DFT results

Calculations on the reaction O-SiHCl2* + NH2 → O-SiCl2* + NH3 (hydrogen abstraction by a radical; following O-H* + SiHCl3 → O-SiHCl2* + HCl; the grafted Si is bonded to one O of the surface) on SiO₂(101) (α-cristobalite, 4.9 single silanols/nm²) (1.63 nm² cell) with HSE06-D3(BJ)//r2SCAN+rVV10 with a CCSD(T) cluster correction (remark: not checked against measurements; no other adsorption site was searched) yield an adsorption energy prior to reaction (negative values indicate binding) of -0.03 eV.

With HSE06-D3(BJ)//r2SCAN+rVV10, we obtain for the reaction BH3(g) → BH2* + H* (dissociative adsorption) at the two atoms of one dimer (bare Ge and bare Ge) on clean 2×1 surface of pseudomorphic Ge₀.₈₇₅Sn₀.₁₂₅(001) with the Ge in-plane lattice parameter (in-plane strain −1.9%) (2.56 nm² cell) (remark: not checked against measurements; one random arrangement of the alloy) an adsorption energy prior to reaction, negative for binding of -1.42 eV.

Calculations on the reaction GeH2(g) + H* → GeH3* (insertion in a surface bond) at a surface Ge atom on Ge(110) surface with H termination (1.36 nm² cell) with RPBE//r2SCAN+rVV10 (remark: not checked against measurements) yield an adsorption energy prior to reaction, negative for binding of -0.48 eV and an energy of reaction, from isolated reactants to product of -1.64 eV.

With ωB97M-V//r2SCAN+rVV10, we obtain for the ligand transfer F* + B(CH3)3 → CH3* + BF(CH3)2, which hands CH3 to a top Hf atom (originally bonded to 6 F) on HfF₄(100) facet (1.52 nm² cell) (remark: not checked against measurements) a pre-reaction adsorption energy, negative for a bound state of -0.40 eV, an energy of the separated products relative to the separated reactants of 0.65 eV, a reaction energy before product desorption, relative to the separated reactants of -0.20 eV and a desorption energy of the product molecule of 0.85 eV.

With rev-vdW-DF2//r2SCAN+rVV10, we obtain for the reaction MoO2Cl2 → MoO2Cl* + Cl* (dissociative adsorption) on bare monoclinic WO3(001) (1.08 nm² cell) (remark: not checked against measurements) an adsorption energy prior to reaction, negative for binding of -0.95 eV and an energy of reaction, from isolated reactants to product of -0.58 eV.

With r2SCAN+rVV10, we obtain for the etch step (*GeH)(*Si)2SiF + HF(g) → (*GeH)(*Si)SiF2 + *SiH (HF breaking the Si-Si back bond) on Si0.5Ge0.5(100)-(2×1), with one H on each dimer atom (at the Si that starts bonded to F at 1.62, Si at 2.35, Si at 2.36 and Ge at 2.46 Å, whose 2.36 Å bond breaks, 1.22 nm² cell) (remark: not checked against measurements; one random arrangement of the alloy) a pre-reaction adsorption energy (negative = favorable) of -0.40 eV and a ΔE_rxn from isolated reactants to product of -0.98 eV.

Calculations on the reaction SiH4(g) + H* → SiH3* + H2(g) (exchange with a surface group; the molecule's Si atom gives one of its own H atoms to the leaving group, and takes the surface's) at a surface Si atom on biaxially strained H-covered Si(001)-(2×1), ε = +3.0% (2.51 nm² cell) with ωB97M-V//r2SCAN+rVV10 (remark: not checked against measurements) yield an adsorption energy prior to reaction, negative for binding of -0.29 eV, a reaction energy with both reactants and products at infinite separation of -0.09 eV, a reaction energy ΔE, separated reactants → adsorbed products (before desorption) of -0.11 eV and a desorption energy E_des (gaseous product) of 0.02 eV.

Calculations on the reaction AsH3(g) → AsH2* + H* (dissociative adsorption) at the two atoms of one dimer (bare Si and bare Si) on clean Si(001)-2×1, with one C atom in the nearest like top site that isn't bonded to the site (2.36 nm² cell) with RPBE//r2SCAN+rVV10 (remark: not checked against measurements) yield an adsorption energy prior to reaction, negative for binding of -0.44 eV and an energy of reaction, from isolated reactants to product of -1.93 eV.

With RPBE//r2SCAN+rVV10, we obtain for the ligand transfer F* + AlCl3 → Cl* + AlFCl2, which hands Cl to a top Zr atom (originally bonded to 5 F and 3 O) on fluorinated m-ZrO₂(-111), F areal density 18.0 × 10¹⁴ cm⁻² (1.33 nm² cell) (remark: not checked against measurements; the starting site has a lower form; the surface is metastable, as it has a lower form) a pre-reaction adsorption energy, negative for a bound state of 0.21 eV, an energy of the separated products relative to the separated reactants of 0.33 eV, a reaction energy before product desorption, relative to the separated reactants of 1.13 eV and a desorption energy of the product molecule of -0.79 eV.

With ωB97M-V//r2SCAN+rVV10, we obtain for the ligand transfer F* + Hhfac → hfac* + HF, which hands hfac to a top Hf atom (originally bonded to 6 F) on HfOF₂ (amorphous) (1.39 nm² cell) (remark: not checked against measurements; one site of one small amorphous model) a pre-reaction adsorption energy, negative for a bound state of -1.81 eV, an energy of the separated products relative to the separated reactants of -0.15 eV, a reaction energy before product desorption, relative to the separated reactants of -0.67 eV, a desorption energy of the product molecule of 0.52 eV and an overall reaction energy for the lowest-energy surface structure found, separated reactants to separated products of -0.39 eV.

With r2SCAN+rVV10, we obtain for the reaction O-H* + InCl3 → O-InCl2* + HCl (first ligand exchange) on amorphous InGaZnO4 with 6.9 OH per nm² (1.16 nm² cell) (remark: not checked against measurements; one patch of a glass that a learned potential made) an adsorption energy prior to reaction (negative values indicate binding) of -2.33 eV, an E_rxn (non-interacting reactants to non-interacting products) of -0.62 eV, a net energy change from isolated reactants to isolated products at the most favorable site examined of -0.90 eV, a ΔE (separated reactants → adsorbed products, before desorption) of -1.05 eV and a desorption energy of the gaseous byproduct of 0.43 eV.

Calculations on the etch step (*N)2(*NH)Si(NH2) + HF(g) → (*N)2(*NH)SiF + NH3(g) (HF replacing NH2, with a neighbouring group of the surface as the proton's relay) on NH₂/NH-terminated a-Si₃N₄ (4.3 NH₂ nm⁻², 4.3 NH nm⁻²) (at the Si that starts bonded to N at 1.71, N at 1.71, N at 1.81 and N at 1.85 Å, whose 1.71 Å bond breaks, 1.16 nm² cell) with rev-vdW-DF2//r2SCAN+rVV10 (remark: not checked against measurements; one patch of a glass that a learned potential made; one site of one small amorphous model; the surface is metastable, as it has a lower form) yield a pre-reaction adsorption energy (negative = favorable) of -0.57 eV.

Calculations on the etch step PF3(g) → F (on 1 Al) + PF2 (on 1 Al and 1 O) (PF3 breaking its P-F bond) on bare α-Al₂O₃(0001) slab (1.37 nm² cell) with HSE06-D3(BJ)//r2SCAN+rVV10 (remark: not checked against measurements) yield a pre-reaction adsorption energy (negative = favorable) of -0.78 eV and a ΔE_rxn from isolated reactants to product of -1.91 eV.

With HSE06-D3(BJ)//r2SCAN+rVV10, we obtain for the reaction CH3(g) + H* → CH4(g) (abstraction by a radical) at a surface N adatom on GaN(0001) 2×2 (N adatoms, H-covered) (1.05 nm² cell) (remark: not checked against measurements; an electron probably moves on adsorption; the surface has already gained unpaired spins) an adsorption energy prior to reaction, negative for binding of -1.05 eV.

Calculations on the reaction SiCl4 → SiCl3* + Cl* (dissociative adsorption) on bare Mo(110) (1.12 nm² cell) with rev-vdW-DF2//r2SCAN+rVV10 (remark: not checked against measurements) yield an adsorption energy prior to reaction, negative for binding of -0.65 eV and a reaction energy for the lowest-energy site found, from separated reactants to product of -3.54 eV.

With RPBE//r2SCAN+rVV10, we obtain for the reaction H2S(g) → SH* + H* (dissociative adsorption; SH goes to the In atom and H to the P atom) at two top atoms that surface each other across a trough (bare In and bare P) on clean InP(110) (1.47 nm² cell) (remark: not checked against measurements) an adsorption energy prior to reaction (negative values indicate binding) of -0.32 eV and a reaction energy ΔEr with respect to the isolated reactants of -0.38 eV.

With RPBE//r2SCAN+rVV10, we obtain for the etch step *Ti + *NH2 + HF(g) → *Ti-F + NH3(g) (HF turning NH2 into NH3; once the site has reacted with 2 HF) on bare TiN(100) (1.16 nm² cell) (remark: not checked against measurements) a pre-reaction adsorption energy, negative for a bound state of -0.24 eV, an energy of the separated products relative to the separated reactants of -0.63 eV and a minimum ΔE_rxn over the sites sampled (separated reactants → separated products) of -0.73 eV.

Calculations on the reaction HfCl4 → HfCl3* + Cl* (dissociative adsorption) on bare wurtzite ZnO(10-10) (1.34 nm² cell) with ωB97M-V//r2SCAN+rVV10 (remark: not checked against measurements) yield an adsorption energy prior to reaction, negative for binding of -4.22 eV and an energy of reaction, from isolated reactants to product of -3.97 eV.

With r2SCAN+rVV10, we obtain for the reaction NH3(g) + CH3* → NH2* + CH4(g) (exchange with a surface group; the molecule's H atom bonds to the surface group's C atom, and the rest of the molecule stays on the surface) at a surface Ga atom on otherwise H-covered GaN(0001), with one In atom in the nearest like top site that isn't bonded to the site (H on three top atoms in four, a neighbouring Ga bears H, 1.05 nm² cell) (remark: not checked against measurements) an adsorption energy prior to reaction, negative for binding of -1.95 eV, a reaction energy with both reactants and products at infinite separation of -0.79 eV and a reaction energy ΔE, separated reactants → adsorbed products (before desorption) of -0.68 eV.

With RPBE//r2SCAN+rVV10, we obtain for the reaction BH3 → BH2* + H* (dissociative adsorption) on bare Ir(111) (1.02 nm² cell) (remark: not checked against measurements) an adsorption energy prior to reaction, negative for binding of -1.92 eV.

With rev-vdW-DF2//r2SCAN+rVV10, we obtain for the reaction O-H* + GaEt3 → O-GaEt2* + C2H6 (first ligand exchange) on hydroxylated rutile SnO2(110), with 4.7 terminal OH and 4.7 bridging OH per nm² (1.29 nm² cell) (remark: not checked against measurements; sensitive to the slab's thickness) an adsorption energy prior to reaction, negative for binding of -0.84 eV.

With r2SCAN+rVV10, we obtain for the ligand transfer F* + Hacac → acac* + HF, which hands acac to the added Zr atom (originally bonded to 6 F) on β-ZrF₄(100) plus one ZrF₄ formula unit (1.54 nm² cell) (remark: not checked against measurements) a pre-reaction adsorption energy, negative for a bound state of -1.68 eV and an overall reaction energy for the lowest-energy surface structure found, separated reactants to separated products of -0.85 eV.

Calculations on the etch step CH3Cl(g) → CH3 (on 3 Nb) + Cl (on 3 Nb) (CH3Cl breaking its C-Cl bond) on bare Nb(110) (1.23 nm² cell) with r2SCAN+rVV10 (remark: not checked against measurements) yield a pre-reaction adsorption energy, negative for a bound state of -0.86 eV and a reaction energy referenced to the separated reactants of -4.19 eV.

Calculations on the reaction O-H* + In(acac)3 → O-In(acac)2* + Hacac (first ligand exchange) on hydroxylated (111) surface of bixbyite-type In₂O₃, bearing 3.4 bridging OH groups per square nanometre (1.78 nm² cell) with HSE06-D3(BJ)//r2SCAN+rVV10 (remark: not checked against measurements) yield an adsorption energy prior to reaction, negative for binding of -2.07 eV, a reaction energy with both reactants and products at infinite separation of -0.66 eV, a reaction energy for the lowest-energy site found, between separated reactants and separated products of -1.38 eV, a reaction energy ΔE, separated reactants → adsorbed products (before desorption) of -1.78 eV and a desorption energy E_des (gaseous product) of 1.12 eV.